First-principles data

Formula & Symmetry & Method & Lowest optical phonon frequency at Γ (imaginary shown as negative) [cm-1] \\
\hline
Ga5PAs4 & R3m & PBE & 43.50 \\